First-principles data

Formula & Space group & Functional & Result \\
\hline
monoclinic manganese iron oxide (Mn$_{2}$Fe$_{4}$O$_{9}$) & C2/c, No. 15 & r2SCAN+U & density 5.19 g/cm³ \\
tetragonal sodium copper selenide (NaCu$_{2}$Se$_{2}$) & I4/mmm, No. 139 & r2SCAN+rVV10 & density 5.37 g/cm³; energy above the convex hull of competing phases 24 meV per atom; E$_{coh}$ 3.49 eV per atom; DOS(E$_{F}$) 0.47 per eV per atom \\
SnSb2O7 & C2/c & r2SCAN+rVV10 & density 6.79 g/cm³; energy above the convex hull of competing phases 2 meV per atom; E$_{coh}$ 4.53 eV per atom \\
calcite-type GaBO$_{3}$ & R$\bar{3}$c, No. 167 & r2SCAN & density 4.98 g/cm³; E$_{coh}$ 5.85 eV per atom \\